First-principles data

Task: estimate the optB88-vdW//rev-vdW-DF2 result for AlHCl₂* on Ru(0001) (remark: the same calculation in rev-vdW-DF2 missed its lab check).
Answer: ΔE_ads (negative for stable adsorption) -2.85 eV and formation energy referenced to solid Al and gas-phase HCl and H₂ -4.76 eV

Q: What does rev-vdW-DF2//r2SCAN+rVV10 give for In(acac)3 adsorbed on α-cristobalite SiO2(101) with 4.9 single silanols per nm² (associative (non-dissociative) adsorption at 0.61 nm⁻²) (remark: the same calculation in r2SCAN+rVV10 missed its lab check)?
A: The binding energy to the surface (negative if bound) is -1.35 eV.

Q: What does ωB97M-V//r2SCAN+rVV10 give for atomic N adsorbed on bare monoclinic HfO₂(001) (coverage of 0.95 nm⁻²) (remark: not checked against measurements; the surface is metastable, as it has a lower form; a bond of the surface opens)?
A: The binding energy to the surface (negative if bound) is -2.42 eV and the adsorption energy with respect to 1/2 N₂(g) is 2.59 eV.

Task: estimate the RPBE-D3//r2SCAN+rVV10 result for HBr on the Si(100)-(2×1):H surface, one H on every dimer atom (associative (non-dissociative) adsorption at 0.85 nm⁻²) (remark: not checked against measurements).
Answer: binding energy to the surface (negative if bound) -0.17 eV

Q: What does RPBE-D3//r2SCAN+rVV10 give for BuOH adsorbed on hydroxylated α-Al2O3(0001), with 15.3 bridging OH per nm² (coverage 0.73 per nm², intact) (remark: not checked against measurements)?
A: The binding energy to the surface (negative if bound) is -0.90 eV.

Task: estimate the optB88-vdW//rev-vdW-DF2 result for CH₃Cl* on Mo(110) (remark: the same calculation in rev-vdW-DF2 missed its lab check).
Answer: ΔE_ads (negative for stable adsorption) -0.71 eV and E_f [CH₄(g)/HCl(g)/H₂(g) reference] 0.12 eV